{"formula": "YTc₄Si₂ (yttrium technetium silicide)", "sg": "Cmmm", "xc": "linear response in LDA", "Stoner factor (maximum value)": 0.45}